Calculated properties

monoclinic C$_4$H$_9$N$_5$ (space group C2/c, no. 15), -1% biaxial strain in the (001) plane | HSE06+D3 | cell length a 15.86 angstrom | lattice constant b 6.040 angstrom | unit-cell parameter c 12.81 angstrom | ρ 1.387 g/cm3 | mean distance to the closest neighbouring atom 1.150 angstrom | minimum first-shell coordination distance d$_{min}$ of H 1.065 angstrom